crystal  symmetry  case  method  remark  electron injection barrier from GaAs (G0W0) [eV]
chalcopyrite As2MgSn(110) surface  I-42d, #122  against: GaAs  band alignment in G0W0 (on r²SCAN's bands)  about 0.3 eV more on a face of like energy  -0.32